Crystal & Case & Functional & Remark & Rice-Wang change in work of separation per solute atom, solute at its most stable site on either fracture surface (negative if embrittling) [eV] \\
\hline
Ru at the Σ9 (221)[1-10] symmetric tilt grain boundary in fcc Cu & one solute atom per 0.77 nm² & DFT (PBEsol) & only its sign in r2SCAN was checked against measurements & 0.06 \\